Q: What does Stillinger-Weber (force field) give for Cd4SSeTe2 (I-42m, #121)?
A: The Hill-averaged shear modulus GH is 25.46 GPa, the Hill Young's modulus EH is 64.96 GPa, the stiffness matrix element C11 is 74.83 GPa, the stiffness matrix element C12 is 32.49 GPa, the stiffness matrix element C13 is 35.70 GPa and the stiffness matrix element C33 is 77.45 GPa.

Q: What does PBEsol give for La2Al2Se3S (Pm)?
A: The Hill-averaged shear modulus GH is 40.72 GPa, the Hill Young's modulus EH is 101.1 GPa, the max. Γ phonon freq. (computed cell) is 342.5 cm⁻¹, the ν (Hill average) is 0.241, the polycrystalline longitudinal sound velocity is 4.665 km s⁻¹ and the isotropic aggregate VS is 2.726 km s⁻¹.

Q: What does SevenNet-l3i5 (machine-learned potential) give for Mg2CdZnSe4 (R3m, #160)?
A: The Hill-averaged shear modulus GH is 17.05 GPa, the Hill Young's modulus EH is 45.56 GPa, the stiffness matrix element C11 is 74.18 GPa, the stiffness matrix element C12 is 34.90 GPa, the stiffness matrix element C13 is 30.31 GPa and the stiffness matrix element C33 is 76.84 GPa.

Task: estimate the PBEsol result for MgSnSeO6 (P312).
Answer: Hill-averaged shear modulus GH 58.82 GPa, Hill Young's modulus EH 152.0 GPa, stiffness matrix element C11 280.0 GPa, stiffness matrix element C12 130.5 GPa and stiffness matrix element C13 50.17 GPa

Q: What does MACE-MPA-0 (machine-learned potential) give for Mg2Zn3Se5 (R3m, #160)?
A: The Hill-averaged shear modulus GH is 21.51 GPa, the Hill Young's modulus EH is 56.68 GPa, the stiffness matrix element C11 is 83.39 GPa, the stiffness matrix element C12 is 40.71 GPa, the stiffness matrix element C13 is 30.46 GPa and the stiffness matrix element C33 is 96.75 GPa.

Q: What does PET-OMat-S (machine-learned potential) give for KRbZrClI3Br2 (P1, #1)?
A: The Hill-averaged shear modulus GH is 2.24 GPa, the Hill Young's modulus EH is 5.74 GPa, the max. Γ phonon freq. (computed cell) is 284.7 cm⁻¹, the ν (Hill average) is 0.282, the polycrystalline longitudinal sound velocity is 1.450 km s⁻¹ and the isotropic aggregate VS is 0.799 km s⁻¹.

Q: What does rVV10 give for Zr2Ti2Se3S5 (Cm, #8)?
A: The Hill-averaged shear modulus GH is 22.90 GPa, the Hill Young's modulus EH is 56.84 GPa and the ν (Hill average) is 0.241.

In experiments on Hg0.8Cd0.2Te (alloy, F-43m), the Young's modulus is 48.1 GPa (single crystal, (111) face, Bridgman-grown).
Task: estimate the PBEsol result for CdHg4Te5 (R3m, #160).
Answer: Hill-averaged shear modulus GH 14.00 GPa, Hill Young's modulus EH 37.78 GPa, stiffness matrix element C11 65.14 GPa, stiffness matrix element C12 32.73 GPa, stiffness matrix element C13 28.05 GPa and stiffness matrix element C33 68.78 GPa

Task: estimate the SevenNet-0 (machine-learned potential) result for LiYPdSn (F-43m, #216).
Answer: Hill-averaged shear modulus GH 23.28 GPa, Hill Young's modulus EH 64.02 GPa, stiffness matrix element C11 100.7 GPa, stiffness matrix element C12 77.62 GPa, stiffness matrix element C44 37.18 GPa and ν (Hill average) 0.375

Task: estimate the PET-OMAD-S (machine-learned potential) result for Cd2Hg2SSeTe2 (Cmm2).
Answer: Hill-averaged shear modulus GH 12.39 GPa, Hill Young's modulus EH 34.13 GPa, max. Γ phonon freq. (computed cell) 246.0 cm⁻¹, mixing enthalpy with respect to P-42m Cd4SSeTe2 and P-42m Hg4SSeTe2 3.789 meV atom⁻¹, ν (Hill average) 0.377 and polycrystalline longitudinal sound velocity 3.048 km s⁻¹

Q: What does PBEsol give for Au2CdSiS3Te (Cm) (remark: doubtful: it relaxed to a cell whose proportions differ from the given one's by over 8%)?
A: The Hill-averaged shear modulus GH is 14.13 GPa, the Hill Young's modulus EH is 38.46 GPa, the ν (Hill average) is 0.361, the polycrystalline longitudinal sound velocity is 3.063 km s⁻¹ and the isotropic aggregate VS is 1.429 km s⁻¹.

Task: estimate the PET-OMAD-S (machine-learned potential) result for Zn2Hg4Se3S3 (P1, #1).
Answer: Hill-averaged shear modulus GH 18.38 GPa, Hill Young's modulus EH 49.93 GPa, ν (Hill average) 0.358, polycrystalline longitudinal sound velocity 3.417 km s⁻¹, isotropic aggregate VS 1.607 km s⁻¹ and Debye temperature (elastic) 185.1 K

Q: What does Stillinger-Weber (force field) give for Zn2Hg2Se2STe (Pm, #6)?
A: The Hill-averaged shear modulus GH is 24.99 GPa, the Hill Young's modulus EH is 66.39 GPa, the max. Γ phonon freq. (computed cell) is 403.9 cm⁻¹, the mixing enthalpy with respect to Pm Hg4Se2STe and Pm Zn4Se2STe is 7.344 meV atom⁻¹, the ν (Hill average) is 0.329 and the polycrystalline longitudinal sound velocity is 3.793 km s⁻¹.

Task: estimate the Stillinger-Weber (force field) result for Zn4S3Te (P3m1, #156).
Answer: Hill-averaged shear modulus GH 35.87 GPa, Hill Young's modulus EH 96.80 GPa, stiffness matrix element C11 188.3 GPa, stiffness matrix element C12 97.05 GPa, stiffness matrix element C13 71.59 GPa and stiffness matrix element C33 131.5 GPa

Task: estimate the MACE-MPA-0 (machine-learned potential) result for Ta3As (Pm-3n, #223).
Answer: Hill-averaged shear modulus GH 76.70 GPa, Hill Young's modulus EH 211.7 GPa, stiffness matrix element C11 411.1 GPa, stiffness matrix element C12 235.2 GPa, stiffness matrix element C44 70.00 GPa and ν (Hill average) 0.380

Q: What does PET-OMAD-S (machine-learned potential) give for Ti2WCu (P4/mmm, #123)?
A: The Hill-averaged shear modulus GH is 44.69 GPa, the Hill Young's modulus EH is 121.9 GPa, the stiffness matrix element C11 is 199.3 GPa, the stiffness matrix element C12 is 154.5 GPa, the stiffness matrix element C13 is 108.1 GPa and the stiffness matrix element C33 is 204.9 GPa.

Q: What does PET-OMat-S (machine-learned potential) give for SrTbZn2Ga2 (P-3m1)?
A: The Hill-averaged shear modulus GH is 32.38 GPa, the Hill Young's modulus EH is 78.40 GPa, the stiffness matrix element C11 is 118.8 GPa, the stiffness matrix element C12 is 18.06 GPa, the stiffness matrix element C13 is 21.82 GPa and the stiffness matrix element C33 is 61.88 GPa.

Task: estimate the PET-MAD-S 1.6 (machine-learned potential) result for BePb2SnTe4 (P2/m, #10).
Answer: Hill-averaged shear modulus GH 18.33 GPa, Hill Young's modulus EH 48.01 GPa, ν (Hill average) 0.309, polycrystalline longitudinal sound velocity 3.035 km s⁻¹, isotropic aggregate VS 1.594 km s⁻¹ and Debye temperature (elastic) 170.3 K

Q: What does PET-OMAD-S (machine-learned potential) give for YPd3P (I4mm, #107)?
A: The Hill-averaged shear modulus GH is 43.91 GPa, the Hill Young's modulus EH is 119.5 GPa, the stiffness matrix element C11 is 183.8 GPa, the stiffness matrix element C12 is 117.8 GPa, the stiffness matrix element C13 is 114.9 GPa and the stiffness matrix element C33 is 228.1 GPa.

Q: What does SevenNet-l3i5 (machine-learned potential) give for LiRuCl6 (R-3, #148) (remark: not the ground state)?
A: The Hill-averaged shear modulus GH is 6.41 GPa, the Hill Young's modulus EH is 16.22 GPa, the stiffness matrix element C11 is 19.59 GPa, the stiffness matrix element C12 is 6.29 GPa, the stiffness matrix element C13 is 6.53 GPa and the stiffness matrix element C33 is 27.33 GPa.

Task: estimate the PET-OMat-S (machine-learned potential) result for YGe2NbO8 (I-4m2, #119).
Answer: Hill-averaged shear modulus GH 73.58 GPa, Hill Young's modulus EH 193.2 GPa, stiffness matrix element C11 300.5 GPa, stiffness matrix element C12 60.24 GPa, stiffness matrix element C13 115.2 GPa and stiffness matrix element C33 401.9 GPa

Q: What does PET-MAD-S 1.6 (machine-learned potential) give for K3H2F (P-3m1, #164)?
A: The Hill-averaged shear modulus GH is 14.49 GPa, the Hill Young's modulus EH is 34.76 GPa, the stiffness matrix element C11 is 37.94 GPa, the stiffness matrix element C12 is 8.48 GPa, the stiffness matrix element C13 is 11.70 GPa and the stiffness matrix element C33 is 34.08 GPa.

Q: What does PET-MAD-S 1.6 (machine-learned potential) give for SrSnF6 (Fm-3m, #225)?
A: The Hill-averaged shear modulus GH is 15.90 GPa, the Hill Young's modulus EH is 43.30 GPa, the stiffness matrix element C11 is 134.9 GPa, the stiffness matrix element C12 is 10.92 GPa, the stiffness matrix element C44 is 3.17 GPa and the ν (Hill average) is 0.362.

Task: estimate the PET-MAD-S 1.6 (machine-learned potential) result for HfTi2Ga (Pmmm, #47).
Answer: Hill-averaged shear modulus GH 46.07 GPa, Hill Young's modulus EH 120.3 GPa, ν (Hill average) 0.305, polycrystalline longitudinal sound velocity 4.520 km s⁻¹, isotropic aggregate VS 2.392 km s⁻¹ and Debye temperature (elastic) 305.3 K

Task: estimate the rigid-ion Morse (force field) result for Ba3SrZn4O8 (Pm).
Answer: Hill-averaged shear modulus GH 38.70 GPa, Hill Young's modulus EH 101.3 GPa, max. Γ phonon freq. (computed cell) 769.0 cm⁻¹, mixing enthalpy with respect to Pnma SrZnO2 and Pnma BaZnO2 5.142 meV atom⁻¹, ν (Hill average) 0.309 and polycrystalline longitudinal sound velocity 4.793 km s⁻¹

Task: estimate the PET-OMAD-S (machine-learned potential) result for Cu7Ge (Fm-3m).
Answer: Hill-averaged shear modulus GH 43.44 GPa, Hill Young's modulus EH 118.1 GPa, stiffness matrix element C11 167.3 GPa, stiffness matrix element C12 126.1 GPa, stiffness matrix element C44 71.19 GPa and ν (Hill average) 0.359

Q: What does PET-MAD-S 1.6 (machine-learned potential) give for MgHgTe2 (P3m1, #156)?
A: The Hill-averaged shear modulus GH is 13.89 GPa, the Hill Young's modulus EH is 37.09 GPa, the stiffness matrix element C11 is 57.78 GPa, the stiffness matrix element C12 is 30.99 GPa, the stiffness matrix element C13 is 23.42 GPa and the stiffness matrix element C33 is 65.76 GPa.

Task: estimate the rigid-ion Morse (force field) result for SrAl2O4 (Pnma).
Answer: Hill-averaged shear modulus GH 73.62 GPa, Hill Young's modulus EH 187.9 GPa, ν (Hill average) 0.276, polycrystalline longitudinal sound velocity 7.074 km s⁻¹, isotropic aggregate VS 3.934 km s⁻¹ and Debye temperature (elastic) 600.4 K

Q: What does PET-OMAD-S (machine-learned potential) give for CsInS2 (R-3m, #166)?
A: The Hill-averaged shear modulus GH is 20.85 GPa, the Hill Young's modulus EH is 54.38 GPa, the stiffness matrix element C11 is 71.20 GPa, the stiffness matrix element C12 is 35.71 GPa, the stiffness matrix element C13 is 28.24 GPa and the stiffness matrix element C33 is 90.94 GPa.

Q: What does PBEsol give for Na3ScO3 (Pm-3m, #221)?
A: The Hill-averaged shear modulus GH is 65.23 GPa, the Hill Young's modulus EH is 160.4 GPa, the stiffness matrix element C11 is 204.7 GPa, the stiffness matrix element C12 is 45.68 GPa and the stiffness matrix element C44 is 57.12 GPa.

Q: What does rVV10 give for Zr2Sn2PtS10 (P-3m1, #164)?
A: The Hill-averaged shear modulus GH is 24.57 GPa, the Hill Young's modulus EH is 61.28 GPa, the stiffness matrix element C11 is 134.8 GPa, the stiffness matrix element C12 is 34.09 GPa and the stiffness matrix element C13 is 15.12 GPa.

Task: estimate the PBEsol result for Ga3SbS3 (Cm, #8).
Answer: Hill-averaged shear modulus GH 17.83 GPa, Hill Young's modulus EH 45.29 GPa, ν (Hill average) 0.270, polycrystalline longitudinal sound velocity 3.722 km s⁻¹, isotropic aggregate VS 2.089 km s⁻¹ and Debye temperature (elastic) 237.3 K